Simulation summary

formula & space group & measured & theory & shear modulus [GPa] & modulus of elasticity [GPa] & negative ratio of transverse to axial strain & D_calc [g/cm³] & bulk modulus under hydrostatic loading [GPa] & elastic anisotropy (universal index) \\
\hline
rhombohedral AlBiO3 & R3c & density 8.201 g/cm³ (perovskite, from unit-cell volume) & DFT-r2SCAN & 71.8 & 183 & 0.27 & 8.47 & 130 & 2.8 \\
Ta4Mo3 & R-3m & - & DFT-r2SCAN & 70.6 & 192 & 0.36 & 14.3 & 233 & 1.0 \\
Au3Ba2MgZn4 & P-4m2 & - & DFT-r2SCAN & 16.1 & 44.1 & 0.37 & 8.30 & 55.6 & 0.57 \\
C3Ti2W2 & C2/m & - & DFT-r2SCAN & 166 & 411 & 0.24 & 10.5 & 256 & 0.26 \\
Ga3ScY & Cmcm & - & DFT-r2SCAN & 59.2 & 143 & 0.21 & 5.54 & 80.0 & 0.22 \\
Nb2Pd9Y & I4/mmm & - & DFT-r2SCAN & 74.3 & 196 & 0.32 & 10.7 & 178 & 0.52 \\
NiSn3Y2 & Cm & - & DFT-r2SCAN & 32.4 & 85.3 & 0.32 & 7.06 & 77.7 & 1.2 \\
SrPtSn3 & I4mm & - & DFT-r2SCAN & 22.3 & 60.5 & 0.36 & 8.07 & 70.2 & 0.04 \\
Ga3Ti4 & P6/mmm & - & DFT-r2SCAN & 105 & 247 & 0.18 & 6.11 & 130 & 0.03 \\
EuMn2Sb2 & P-3m1 & - & r2SCAN+rVV10 & 28.1 & 70.4 & 0.25 & 6.29 & 47.0 & 0.57 \\
Ga3LaRh & Cmcm & - & DFT-r2SCAN & 52.1 & 133 & 0.28 & 7.70 & 99.8 & 0.14 \\
Hf2O & Pnnm & - & DFT-r2SCAN & 119 & 293 & 0.23 & 13.5 & 183 & 0.01 \\
HgMgS4Zn2 & I-42m & - & DFT-r2SCAN & 24.8 & 66.3 & 0.34 & 4.61 & 67.9 & 0.96 \\
CuPt3Si4Y2 & P-4m2 & - & DFT-r2SCAN & 57.9 & 155 & 0.34 & 9.24 & 156 & 0.39 \\
Ba13Ca2 & P-1 & - & DFT-r2SCAN & 6.0 & 14.7 & 0.22 & 3.27 & 8.8 & 1.9 \\
Ca3Ga2Sn4 & C2/m & - & DFT-r2SCAN & 18.1 & 47.8 & 0.32 & 5.02 & 42.4 & 1.2 \\
F2MnS2Sr2 & P-4m2 & - & DFT-r2SCAN & 34.4 & 87.0 & 0.27 & 4.03 & 61.8 & 0.38 \\
K2ZnCr4O14·2H2O & P-1 & - & DFT-r2SCAN & 10.9 & 28.8 & 0.32 & 2.80 & 25.9 & 2.7 \\
CaF6Pt & R-3 & density 4.86 g/cm³ (LiSbF6 type, powder) & DFT-r2SCAN & 14.3 & 34.0 & 0.19 & 4.95 & 15.4 & 6.8 \\
GaGe2Ni9 & P4/mmm & - & DFT-r2SCAN & 100 & 259 & 0.30 & 9.31 & 211 & 0.29 \\
CaY5Ag4 & P4/mmm & - & DFT-r2SCAN & 25.6 & 66.3 & 0.29 & 5.70 & 53.6 & 0.06 \\
CdSb4Sn2Zn & I-4 & - & r2SCAN+rVV10 & 23.1 & 59.6 & 0.29 & 5.73 & 47.3 & 0.62 \\
LiAlI4 & I-4 & - & r2SCAN+rVV10 & 5.4 & 13.7 & 0.27 & 3.91 & 9.5 & 1.7 \\
EuSb2Zn2 & P-3m1 & - & r2SCAN+rVV10 & 20.3 & 53.9 & 0.33 & 6.75 & 51.3 & 1.6 \\
CuC6O4N8H4 & P-1 & - & r2SCAN+rVV10 & 12.0 & 31.3 & 0.30 & 2.14 & 23.6 & 3.6 \\
CuMgSr & P-62m & - & DFT-r2SCAN & 13.3 & 35.5 & 0.33 & 3.77 & 34.6 & 0.55 \\
CuFeSb & P4/nmm & - & DFT-r2SCAN & 46.0 & 121 & 0.31 & 8.37 & 106 & 0.47 \\
SrNiRuP2 & I-4m2 & - & DFT-r2SCAN & 39.3 & 102 & 0.30 & 5.80 & 86.3 & 0.56 \\
BeSb2Si & I-42d & - & r2SCAN+rVV10 & 45.0 & 109 & 0.22 & 4.79 & 64.2 & 0.30 \\
Ca2Ga4Ir3Rh & P-4m2 & - & DFT-r2SCAN & 34.0 & 93.6 & 0.38 & 9.51 & 128 & 0.17 \\
AgGaGeS4 & I-4 & AgGaGeS4 (orthorhombic, Fdd2): density 3.9726 g/cm³ (X-ray density) & DFT-r2SCAN & 18.8 & 48.8 & 0.30 & 3.95 & 39.9 & 1.2 \\
NiSiY & Pnma & - & DFT-r2SCAN & 66.1 & 167 & 0.26 & 5.73 & 115 & 0.41 \\